Q: What does r²SCAN give for the vacancy-H pair (Vac_O–H_i) in alpha-quartz silica [P3221] (charge +1, C1 symmetry, atom: the defect's H, with 1 Si as neighbours) (remark: further local modes may be missing)?
A: The on-site force constant (stiffest axis, with all other atoms held) is 19.2 eV/Å², the on-site force constant (middle axis, with all other atoms held) is 2.67 eV/Å², the on-site force constant (softest axis, with all other atoms held) is 2.53 eV/Å² and the harmonic zero-point energy with H less that with D is 70 meV.

Q: What does r²SCAN give for interstitial H next to interstitial O in monoclinic HfO2 [P21/c] (charge -1, C1 symmetry, atom: the defect's H, with 1 O and 2 Hf as neighbours)?
A: The on-site force constant (stiffest axis, with all other atoms held) is 46.6 eV/Å², the on-site force constant (middle axis, with all other atoms held) is 3.73 eV/Å², the on-site force constant (softest axis, with all other atoms held) is 2.42 eV/Å² and the harmonic zero-point energy with H less that with D is 95 meV.

Task: estimate the r²SCAN result for the Ga-H pair (Ga_Si–H_i) in diamond cubic silicon [Fd-3m] (charge 0, Cs symmetry, atom: the defect's H, with 1 Si and 1 Ga as neighbours).
Answer: on-site force constant (stiffest axis, with all other atoms held) 18.7 eV/Å², on-site force constant (middle axis, with all other atoms held) 0.65 eV/Å², on-site force constant (softest axis, with all other atoms held) 0.31 eV/Å² and harmonic zero-point energy with H less that with D 52 meV

Task: estimate the r²SCAN result for P on C's site next to interstitial H in 4H-SiC [P63mc] (4H polytype, charge 0, Cs symmetry, atom: the defect's H, with 3 Si as neighbours).
Answer: on-site force constant (stiffest axis, with all other atoms held) 14.7 eV/Å², on-site force constant (middle axis, with all other atoms held) 7.52 eV/Å², on-site force constant (softest axis, with all other atoms held) 6.39 eV/Å² and harmonic zero-point energy with H less that with D 85 meV